Simulation summary

Compound, Symmetry, System, Method, Remark, Result
LaYAgZn, P4mm, -, HSE03, -, electronic DOS in a window of about ±0.4 eV centered on the Fermi energy 0.789 states/eV per atom
tetragonal Ag2AuSn, "P4/mmm, No. 123", "neutral tin vacancy (VSn), 32-atom host supercell", r²SCAN, -, "avg. 1NN radial relaxation around the defect (+ outward, − inward) -0.065 angstrom; largest displacement of a host atom 0.067 angstrom"
monoclinic Li2O3Ta, "C2/m, No. 12", "neutral tantalum vacancy (VTa), relative to the pure elements, supercell of 36 atoms", r²SCAN, -, formation energy -0.6 eV
tetragonal CaPd5Si2Y, "P4/mmm, No. 123", "neutral palladium interstitial (Pd_i), 36-atom host supercell", r2SCAN+rVV10, -, electronic DOS in a window of about ±0.4 eV centered on the Fermi energy 0.404 states/eV per atom
HfGeS, P4/nmm, "(100) surface, 7.2 Å film", HSE06, doubtful, electron affinity 4.4 eV
rhombohedral B3Ba3LiN6Sr, "R-3m, No. 166", -, HSE06, -, electron effective mass 0.38 m0
tetragonal C2TaV, "P4mm, No. 99", -, r2SCAN+rVV10+SOC, -, electronic DOS in a window of about ±0.4 eV centered on the Fermi energy 0.446 states/eV per atom
orthorhombic Bi2O2S, "Pnnm, No. 58", "(100) surface, 3.8 Å thick film", HSE06, -, surface energy γ 0.3 J m-2